Calculated properties

transition-state theory on optB88-vdW//r²SCAN+rVV10 run on bare W(110), reaction Mo(NtBu)2(NMe2)2 → Mo(NtBu)2(NMe2)* + NMe2* (Mo(NtBu)2(NMe2)2 = bis(tert-butylimido)bis(dimethylamido)molybdenum) at a full inhibitor layer of aniline (bound by aniline → C6H6N* + ½ H2; 2.7 per nm²), 1.48 nm² cell, gas at 10 Pa (remark: not checked against measurements; with estimated vibrations) finished: log10[k(250 °C)/s⁻¹] for the adsorbed precursor state reacting = -14.4
transition-state theory on optB88-vdW//r²SCAN+rVV10 run on bare Ru(0001), reaction [C3H4F3S]* + Hf(NMe2)4 → NMe2* + [C3H4F3S]Hf(NMe2)3 (Hf(NMe2)4 = tetrakis(dimethylamido)hafnium) at a full inhibitor layer of CF3C2H4SH (bound by CF3C2H4SH → C3H4SF3* + ½ H2; 5.7 per nm²), less one molecule per cell,, 1.57 nm² cell, gas at 10 Pa (remark: not checked against measurements; a surface atom is drawn up, over an unknown barrier; from a constrained structure, not a true saddle; the reference layer relaxed to a lower form; with estimated vibrations) finished: log10[k(250 °C)/s⁻¹] for the adsorbed precursor state reacting = -40.2
transition-state theory on rev-vdW-DF2//r²SCAN+rVV10 run on a-SiO2 (4.1 OH/nm²), reaction O-H* + Ru(acac)3 → O-Ru(acac)2* + Hacac (Ru(acac)3 = tris(acetylacetonato)ruthenium) at a full inhibitor layer of (dimethylamino)trimethylsilane (bound by SiMe3(NMe2) + H* → SiC3H9* + C2H7N; 2.8 per nm²), less one molecule per cell,, surface cell area 1.45 nm², p = 10 Pa (remark: not checked against measurements; crowded by its periodic images; from a constrained structure, not a true saddle; one patch of a glass that a learned potential made; the slab has a lower form; the top may be a constrained point on the way into the layer; with estimated vibrations) finished: log10[k(250 °C)/s⁻¹] for the adsorbed precursor state reacting = -7.7
transition-state theory on ωB97M-V//r²SCAN+rVV10 run on a-HfO2 (6.7 OH/nm²), reaction O-[C3H9Si]* + InCp → O-In* + [C3H9Si]C5H5 (InCp = (cyclopentadienyl)indium) at a full inhibitor layer of (dimethylamino)trimethylsilane (bound by SiMe3(NMe2) + H* → SiC3H9* + C2H7N; 2.5 per nm²), less one molecule per cell,, surface cell area 1.19 nm², p = 10 Pa (remark: not checked against measurements; one patch of a glass that a learned potential made; with estimated vibrations) finished: log10[k(250 °C)/s⁻¹] for the adsorbed precursor state reacting = -13.5